DFT results

Formula & Space group & Method & Arithmetic mean of the Voigt and Reuss shear moduli [GPa] & Aggregate Young's modulus Y (VRH) [GPa] & Elastic stiffness c11 [GPa] & Elastic stiffness c12 [GPa] & Elastic stiffness c44 [GPa] \\
\hline
ordered Sn$_{0.875}$Si$_{0.125}$ & P$\bar{4}$3m, No. 215 & GFN1-xTB (tight binding) & 18.40 & 50.13 & 77.68 & 52.35 & 23.63 \\